DFT results

Within DFT-r2SCAN, Mo3Pb (space group Pm-3n) (on the lattice of Mo3Sn) (remark: without LO-TO splitting) is found to have a highest Γ-point phonon frequency of 229 cm-1. MoPt2Au (space group P4/mmm) was studied in SevenNet-l3i5 (machine-learned potential) (remark: without LO-TO splitting), where its highest Γ-point phonon frequency equals 268 cm-1.